According to PET-OMAD-S (machine-learned potential), Ge3Si6C (No. 160) (+1% biaxial strain parallel to (0001)) has an energy relative to the unstrained cell of 2.051 meV/atom and a mean in-plane stress, positive in tension of 1.757 GPa.
At the r2SCAN level, HfZr3O8 (No. 25) (+3% shear, axes [100] and [010]) shows an energy relative to the unstrained cell of 5.584 meV/atom and a shear stress of 5.309 GPa.
According to PET-OMat-S+D3(BJ) (machine-learned potential), baddeleyite-type scandium oxide fluoride (under biaxial strain of +2% in the (001) plane, other dimensions fixed) has an energy relative to the unstrained cell of 9.892 meV/atom and a mean in-plane stress, positive in tension of 6.530 GPa.
At the r2SCAN level, LaAgSbF (P4/nmm) (-2% uniaxial strain along [001]) shows an energy relative to the unstrained cell of 1.299 meV/atom and a uniaxial stress, positive in tension of -0.846 GPa.
At the PET-OMAD-S (machine-learned potential) level, D022 niobium trialuminide (-2% biaxial strain parallel to (110)) shows an energy relative to the unstrained cell of 11.96 meV/atom and a mean in-plane stress, positive in tension of -6.488 GPa.
According to SevenNet-0 (machine-learned potential), tetragonal barium tungsten oxide (-1% biaxial strain parallel to (100)) has an energy relative to the unstrained cell of 0.724 meV/atom and a mean in-plane stress, positive in tension of -0.644 GPa.
At the PET-OMAD-S (machine-learned potential) level, Ag2CdGeTe4 (I-42m) (-3% uniaxial strain along [100]) shows an energy relative to the unstrained cell of 2.299 meV/atom and a uniaxial stress, positive in tension of -0.731 GPa.
At the HSE06 level, Sn6Ru5Co (No. 12) (-2.4% biaxial strain parallel to (001)) (remark: doubtful: the reference from which the result counts may be unsound) shows an energy relative to the unstrained cell of -4.163 meV/atom.
At the PET-OMat-S (machine-learned potential) level, TiZrN2 (No. 12) (-4.5% [100] uniaxial strain) shows an energy relative to the unstrained cell of 22.22 meV/atom and a uniaxial stress, positive in tension of -14.51 GPa.
At the PET-MAD-S 1.6 (machine-learned potential) level, AlGa5N3As3 (No. 156) (under biaxial strain of +2.4% in the (0001) plane, other dimensions fixed) shows an energy relative to the unstrained cell of 12.63 meV/atom and a mean in-plane stress, positive in tension of 4.829 GPa.
At the PET-OMAD-S (machine-learned potential) level, cubic antiperovskite Ca3GeO (No. 221) (+1% biaxial strain parallel to (001)) shows an energy relative to the unstrained cell of 1.748 meV/atom and a mean in-plane stress, positive in tension of 1.356 GPa.
According to MACE-MPA-0 (machine-learned potential), B1 yttrium(III) nitride (+0.75% [001] uniaxial strain) has an energy relative to the unstrained cell of 0.687 meV/atom and a uniaxial stress, positive in tension of 1.954 GPa.